First-principles data

Formula, Symmetry, Theory, Result
GaAg2La2, C2/m, r2SCAN, unscreened Drude ħω_p 2.39 eV; minimum unscreened plasma energy over polarizations 2.00 eV; lowest-energy plasmon 11.44 eV; LSPR quality factor −ε′/ε″ (λ = 633 nm) 0.46; solar energy absorption of an opaque layer 40 %; T_vis of a 10 nm film 33 %
In4CoSc5, P4/mmm, r2SCAN, unscreened Drude ħω_p 3.74 eV; minimum unscreened plasma energy over polarizations 2.62 eV; lowest-energy plasmon 13.06 eV; solar energy absorption of an opaque layer 47 %; T_vis of a 10 nm film 25 %; width of the hyperbolic frequency range 0.00 eV
NiMoB, P21/m, r2SCAN, unscreened Drude ħω_p 2.28 eV; minimum unscreened plasma energy over polarizations 2.07 eV; lowest-energy plasmon 23.33 eV; solar energy absorption of an opaque layer 41 %; T_vis of a 10 nm film 15 %; width of the hyperbolic frequency range 0.00 eV
GaMg5, Amm2, r2SCAN, unscreened Drude ħω_p 6.55 eV; minimum unscreened plasma energy over polarizations 6.11 eV; lowest-energy plasmon 11.62 eV; LSPR quality factor −ε′/ε″ (λ = 633 nm) 2.2; solar energy absorption of an opaque layer 13 %; T_vis of a 10 nm film 18 %
GaNiTe, R-3m, r2SCAN+rVV10, unscreened Drude ħω_p 4.74 eV; minimum unscreened plasma energy over polarizations 3.44 eV; lowest-energy plasmon 17.09 eV; solar energy absorption of an opaque layer 48 %; T_vis of a 10 nm film 34 %; width of the hyperbolic frequency range 0.00 eV
MnRh2Ge, P4/mmm, r2SCAN, unscreened Drude ħω_p 3.33 eV; minimum unscreened plasma energy over polarizations 2.62 eV; lowest-energy plasmon 15.49 eV; solar energy absorption of an opaque layer 47 %; T_vis of a 10 nm film 28 %; width of the hyperbolic frequency range 0.00 eV
AlVZr2, P4/mmm, r2SCAN, unscreened Drude ħω_p 3.22 eV; minimum unscreened plasma energy over polarizations 2.58 eV; lowest-energy plasmon 16.08 eV; solar energy absorption of an opaque layer 45 %; T_vis of a 10 nm film 17 %; width of the hyperbolic frequency range 0.00 eV
YWN2, Pnma, r2SCAN, unscreened Drude ħω_p 1.82 eV; minimum unscreened plasma energy over polarizations 1.48 eV; lowest-energy plasmon 14.76 eV; solar energy absorption of an opaque layer 62 %; T_vis of a 10 nm film 43 %; width of the hyperbolic frequency range 0.00 eV
Ta2Sr3O7, I4/mmm, r2SCAN, unscreened Drude ħω_p 3.61 eV; minimum unscreened plasma energy over polarizations 0.95 eV; lowest-energy plasmon 2.25 eV; above-plasmon transparency window width 0.32 eV; LSPR quality factor −ε′/ε″ (λ = 633 nm) 1.8; solar energy absorption of an opaque layer 46 %
Sn5Au, Cmmm, r2SCAN, unscreened Drude ħω_p 8.40 eV; minimum unscreened plasma energy over polarizations 7.14 eV; lowest-energy plasmon 12.93 eV; LSPR quality factor −ε′/ε″ (λ = 633 nm) 1.3; solar energy absorption of an opaque layer 15 %; T_vis of a 10 nm film 12 %
Cu3Zr2, P4/nmm, r2SCAN, unscreened Drude ħω_p 3.32 eV; minimum unscreened plasma energy over polarizations 2.15 eV; lowest-energy plasmon 14.21 eV; solar energy absorption of an opaque layer 44 %; T_vis of a 10 nm film 19 %; width of the hyperbolic frequency range 0.00 eV
Pt6Sr2GeAs, C2/m, r2SCAN, unscreened Drude ħω_p 3.54 eV; minimum unscreened plasma energy over polarizations 2.94 eV; lowest-energy plasmon 11.33 eV; LSPR quality factor −ε′/ε″ (λ = 633 nm) 0.00; solar energy absorption of an opaque layer 44 %; T_vis of a 10 nm film 25 %
CeNi2Al3, P6/mmm, r2SCAN, unscreened Drude ħω_p 3.43 eV; minimum unscreened plasma energy over polarizations 3.10 eV; lowest-energy plasmon 15.54 eV; LSPR quality factor −ε′/ε″ (λ = 633 nm) 0.01; solar energy absorption of an opaque layer 44 %; T_vis of a 10 nm film 33 %
SnNb2Ti, P42/mmc, r2SCAN, unscreened Drude ħω_p 3.51 eV; minimum unscreened plasma energy over polarizations 3.46 eV; lowest-energy plasmon 18.45 eV; LSPR quality factor −ε′/ε″ (λ = 633 nm) 0.10; solar energy absorption of an opaque layer 40 %; T_vis of a 10 nm film 21 %
Ga2Pd2Sc, Pmmn, r2SCAN, unscreened Drude ħω_p 4.73 eV; minimum unscreened plasma energy over polarizations 3.75 eV; lowest-energy plasmon 12.14 eV; LSPR quality factor −ε′/ε″ (λ = 633 nm) 0.32; solar energy absorption of an opaque layer 39 %; T_vis of a 10 nm film 32 %
Ga4AgNi5, P4/mmm, r2SCAN, unscreened Drude ħω_p 6.19 eV; minimum unscreened plasma energy over polarizations 5.91 eV; lowest-energy plasmon 14.38 eV; LSPR quality factor −ε′/ε″ (λ = 633 nm) 0.50; solar energy absorption of an opaque layer 38 %; T_vis of a 10 nm film 39 %